Computed values

the gas-phase dissociative electron attachment e⁻ + Hf(CF3)(OMe)3 → Hf(CF3)(OMe)2 + OCH3⁻ was studied in ωB97M-V//ωB97X-D3(BJ) (remark: not checked against measurements), where its thermochemical threshold at 0 K equals 3.98 eV.

The band of the umbrella of SiH3 bonded to Si (2 modes per cell) at the reacting site after the step Si2H6(g) → SiH3* + SiH3* (at the two atoms of one dimer (bare Si and bare Si)) on H/Si(001)-(2×1) (fully covered apart from the reacting sites) (computational cell 2.4 nm² in area) was studied in DFT (PBEsol) (remark: the product may have lower forms), where its intensity-weighted average harmonic wavenumber equals 803 cm-1.

Within RPBE//rev-vdW-DF2, the decomposition of the AlCl adsorbate to Al and Cl adatoms on ruthenium (0001) is found to have an activation energy from the adsorbed reactant of 0.96 eV and an energy of the activated complex relative to the reactant in the gas phase of -1.67 eV.

Within RPBE, the hcp Ru(0001) / Ti-terminated C49 TiSi2(010) junction (stack order bottom → top, 12:6 coincidence-lattice match, strained by at most 1.8%, twist angle 14° between consecutive crystals' close-packed rows) (remark: the same calculation in r2SCAN missed its lab check; an idealized interface) is found to have a W_adh, TiSi2 on Ru of 3.35 J m⁻².